First-principles data

With r²SCAN, we obtain for H at the Σ5 (310)[001] symmetric tilt grain boundary in fcc Ir (interstitial, 4.28 solute atoms per nm²) a minimum H-Ir distance of 1.73 angstrom, a Bader partial charge on the H solute of -0.06 e and a Δδn (normal expansion, relative to clean GB) of 0.10 angstrom.